Formula; Symmetry; Case; Theory; Remark; Result
Zr6GeSb2; P-6; -; r²SCAN-L; -; near-Fermi-level density of states (DOS, window half-width ≈ 0.4 eV) 0.622 states/eV per atom
Nb3SnS5Se3; P3m1; -; HSE06; -; near-Fermi-level density of states (DOS, window half-width ≈ 0.4 eV) 0.386 states/eV per atom
Sn2P3O10; Cm; cell parameters taken from Pb2P3O10; GGA-PBEsol; doubtful: the average over energy may be far from the value at the Fermi level itself, and can even change the other way; near-Fermi-level density of states (DOS, window half-width ≈ 0.4 eV) 0.222 states/eV per atom
KFeO3; Pm-3m; spiral magnetic structure, 120° turn angle; LDA; -; "near-Fermi-level density of states (DOS, window half-width ≈ 0.4 eV) 0.674 states/eV per atom; maximum atom-resolved spin moment 1.889 μB; total energy with respect to the ferromagnetically initialised state 93.84 meV per Fe atom"
C12H8N2Te4; P-1; -; rVV10; -; near-Fermi-level density of states (DOS, window half-width ≈ 0.4 eV) 0.104 states/eV per atom
Co5Pd2Ni5; C2/m; -2% biaxial strain in the (010) plane; r²SCAN; -; "near-Fermi-level density of states (DOS, window half-width ≈ 0.4 eV) 0.855 states/eV per atom; spin polarisation near the Fermi level -68.78 %; maximum atom-resolved spin moment 2.020 μB; energy difference ΔE with respect to the unstrained lattice 8.946 meV atom⁻¹; mean in-plane normal stress in the tension-positive convention -6.467 GPa"
Sn2C11Si; R3m; -; SOGGA; doubtful; near-Fermi-level density of states (DOS, window half-width ≈ 0.4 eV) 0.073 states/eV per atom
Co2Pt3Pd2; C2/m; spin polarisation off; WC; -; near-Fermi-level density of states (DOS, window half-width ≈ 0.4 eV) 1.943 states/eV per atom